{"formula": "Ba3Sn2GeF18", "sg": "R32", "xc": "HSE06", "calculated band gap Eg [eV]": 7.95}